Calculated properties

compound & symmetry & case & method & remark & only stable charge state q [e] \\
\hline
alpha-Sb$_{2}$Te$_{3}$ & - & $\mathrm{Se_{Te}}$ defect, lattice site of multiplicity 3 and Wyckoff letter a, bonded to 6 Sb, bond lengths averaging 3.17 Å & DFT-HSE06 & this method missed its lab check & 0.00 \\
zinc-blende CdS & - & $\mathrm{Sr_{Cd}}$ defect & DFT-HSE06 & - & 0.00 \\
BiSbTe3 & P2/m & aluminum replacing bismuth, ordered alloy & DD-RSH-CAM & a further charge may be stable; this method missed its lab check & 0.00 \\
zinc-blende ZnTe & - & $\mathrm{K_{i}}$ defect & DD-RSH-CAM & the carriers may be the host's own; a lower state may be missing; a further charge may be stable; this method missed its lab check & 1 \\
Ga$_{3}$AlP$_{4}$ & P$\bar{4}$3m & $\mathrm{N_{P}}$ defect, alloy with ordered site occupancies & r2SCAN with HSE06 band edges & - & 0.00 \\
MgZnSe2 & P-4m2 & Ca on Zn's site, an ordered alloy & DFT-HSE06 & - & 0.00 \\
rock-salt PbSe & Fm$\bar{3}$m & $\mathrm{Sr_{Pb}}$ defect & DFT-HSE06 & this method missed its lab check & 0.00 \\
2H-MoTe$_{2}$ & P6$_{3}$/mmc & $\mathrm{Pt_{i}}$ defect & DFT-HSE06 & a lower state may be missing; a further charge may be stable; this method missed its lab check & 0.00 \\
MgZn7Se8 & F-43m & Cd on Mg's site, an ordered alloy & DFT-HSE06 & - & 0.00 \\
rhombohedral Bi$_{2}$Te$_{3}$ & R$\bar{3}$m & $\mathrm{S_{Te}}$ defect, site 6c, coordination 3 Bi + 2 Te, d$_{mean}$ = 3.36 Å & DFT-HSE06 & this method missed its lab check & 0.00 \\